Computed values

## clean (0001) surface of cobalt, Co atom (in C11H10Co2O5; bonded to 5 C, and to 2 Co of the surface) of the adsorbed product of the step CCTBA → CO* + C11H10Co2O5* (CCTBA dissociates at its Co-C bond), surface coverage 1.19 nm⁻²
r2SCAN on r2SCAN+rVV10 geometries results
remark: the product may have lower forms
Bader charge of Co (ground state): 0.47 e
Bader charge of Co (with the core hole, counting its charge): 0.34 e
local spin moment of Co (ground state): 0.17 μB
local spin moment of Co (with the core hole): 0.03 μB
adsorbate's gain of Bader electrons with the core hole (which overstates the charge transfer): 0.96